Q: What does r2SCAN+rVV10 give for the (10-12) surface of Y5Ge3 (space group P63/mcm)?
A: The specific surface energy is 1.32 J/m^2.

Q: What does r2SCAN+rVV10, against HSE06's band edges give for a Li-on-Zn substitution in Zn(N3)2 (zinc azide) (space group P21/c)?
A: The donor level below the CBM is 1.96 eV, the acceptor energy level E_A measured from the top of the valence band is 3.35 eV, the energy separation between the deepest defect level and the nearest band edge is 1.96 eV, the defect-related photoluminescence (PL) peak energy is 0.70 eV and the classical carrier capture barrier ΔE_b is 0.05 eV.

Q: What does HSE06+MBD-FI (on r2SCAN+rVV10's structures) give for V3O8H (space group P21/m) (scheme: MBD-FI, parts: layers)?
A: The exfoliation energy E_exf from HSE06 with the MBD-FI dispersion correction is 18.06 meV/Å^2.

Q: What does r2SCAN+rVV10 give for AuLaRaS3 (space group Cmcm)?
A: The smallest vertical gap to the next band up among states near the conduction band edge is 0.18 eV, the minimum directional electron effective mass is 0.31 m₀, the maximum directional electron effective mass is 0.37 m₀, the splitting between the spin-up and spin-down conduction band minima is 0.00 eV, the interband spacing to the next-higher band at the electron band edge is 0.50 eV and the minimum energy spacing between the highest and second-highest valence bands near the band edge is 0.08 eV.

Q: What does PBEsol give for YSc2Mg2 (space group Cmcm)?
A: The theoretical density is 3.10 g/cc, the formation energy ΔE_cp relative to the most competing phases is 27 meV atom⁻¹ and the total density of states (TDOS) at E_F is 1.43 per eV per atom.

Q: What does r2SCAN+U give for Ti2Fe3Li5O10 (space group P-1)?
A: The volume is 9.3 Å^3/atom.

Task: estimate the r2SCAN result for Y16Hf15SiO56 (space group R-3m).
Answer: ΔE_f -3.80 eV atom⁻¹

Q: What does r2SCAN give for Zn3Mg2 (space group Cmce)?
A: The theoretical density is 4.64 g/cc, the formation energy ΔE_cp relative to the most competing phases is 49 meV atom⁻¹, the cohesive energy per atom is 1.67 eV atom⁻¹ and the total density of states (TDOS) at E_F is 0.21 per eV per atom.

Task: estimate the HSE06 result for WTa7Li8O24 (space group P1).
Answer: calculated E_g 1.56 eV

Q: What does r2SCAN give for Cr7Mg16PN24 (space group Pm)?
A: The theoretical density is 3.33 g/cc, the formation energy ΔE_cp relative to the most competing phases is 24 meV atom⁻¹ and the cohesive energy per atom is 4.43 eV atom⁻¹.

Task: estimate the r2SCAN result for a neutral O vacancy in 6H-perovskite Ir2InBa3O9.
Answer: change in net magnetic moment per vacancy 2.17 μB

Q: What does r2SCAN+U give for double perovskite WNiCa2O6 (10-1)?
A: The specific surface energy is 1.23 J/m^2.

Q: What does r2SCAN give for BiCeSrKO6 (space group P-1)?
A: The G-modulus is 59 GPa and the Young's modulus (Y) is 151 GPa.

Task: estimate the r2SCAN result for Nb15Yb (space group Pm-3m) (no spin).
Answer: ΔE_f 0.11 eV atom⁻¹

Task: estimate the r2SCAN result for an interstitial Sr atom in Y5Gd3O12 (space group P1).
Answer: binding energy for single-Sr insertion -4.19 eV, volume change on inserting one Sr atom 19.6 Å^3 and difference in total cell magnetic moment (with minus without one interstitial Sr atom) 0.00 μB

Task: estimate the r2SCAN+rVV10 result for Ba2Ta2O7 (space group Cmcm).
Answer: theoretical density 7.77 g/cc, formation energy ΔE_cp relative to the most competing phases 20 meV atom⁻¹ and cohesive energy per atom 7.08 eV atom⁻¹